Simulation summary

Q: What does HSE06 give for AuPd4 in R-3m?
A: The D(E) averaged from about 0.2 eV below to about 0.2 eV above EF is 1.083 states/eV per atom and the ΔE (vs. I4/mmm phase) is 11.45 meV per atom.

Task: estimate the HSE06 result for Al4As3Sb in R3m (uniaxially strained by +2% along [0001], zero transverse strain).
Answer: calculated direct gap Eg,dir 1.341 eV, hole effective mass mh* harmonically averaged over directions 0.267 m_e, elastic strain energy 4.165 meV per atom and uniaxial stress (+ tensile, − compressive) 2.736 GPa

Q: What does PET-MAD-S 1.6 (machine-learned potential) give for CuIn3 in Pm-3m?
A: The ΔE (vs. P3m1 phase) is 86.76 meV per atom.

Q: What does PBEsol give for Ta3TiRh4Cu16 in P-43m (at a pressure of 6 GPa)?
A: The volume is 12.2 Å3/atom.